Calculated properties

At the DFT (LDA) level, wurtzite-structure AlN with 8.33% of its cation sites occupied by Lu (0 GPa, Al44Lu4N48 quasirandom supercell, single configuration, one polar domain) (remark: the same calculation in r2SCAN+rVV10 missed its lab check) shows a piezoelectric constant d33 of 8.5 pm/V, a piezoelectric constant d31 of -3.5 pm/V, a piezoelectric constant d15 of -3.2 pm/V and a piezoelectric constant d33,f of a clamped film (along c) of 5.84 pm/V.
At the DFT (LDA) level, wurtzite GaN co-doped with Be (12.5% of cation sites) and Si (12.5% of cation sites) (0 GPa, Ga36Be6Si6N48 quasirandom supercell, single configuration, one polar domain) (remark: the same calculation in r2SCAN+rVV10 missed its lab check) shows a piezoelectric constant d33 of 2.2 pm/V, a piezoelectric constant d31 of -1.2 pm/V, a piezoelectric constant d15 of -2.7 pm/V and a piezoelectric constant d33,f of a clamped film (along c) of 1.62 pm/V.
At the DFT-HSE06 level, wurtzite AlN co-doped with Mg (12.5% of cation sites) and Hf (12.5% of cation sites) (0 GPa, Al36Mg6Hf6N48 quasirandom supercell, single configuration, one polar domain) (remark: the same calculation in r2SCAN+rVV10 missed its lab check) shows a piezoelectric constant d33 of 15.8 pm/V, a piezoelectric constant d31 of -5.6 pm/V, a piezoelectric constant d15 of -2.4 pm/V and a piezoelectric constant d33,f of a clamped film (along c) of 10.20 pm/V.
According to DFT-HSE06, wurtzite AlN co-doped with Li (8.33% of cation sites) and V (8.33% of cation sites) (0 GPa, Al40Li4V4N48 quasirandom supercell, single configuration, one polar domain) (remark: the same calculation in r2SCAN+rVV10 missed its lab check; only r2SCAN+rVV10 found the lowest electronic state) has a piezoelectric constant d33 of 8.0 pm/V, a piezoelectric constant d31 of -3.0 pm/V, a piezoelectric constant d15 of -1.7 pm/V and a piezoelectric constant d33,f of a clamped film (along c) of 5.48 pm/V.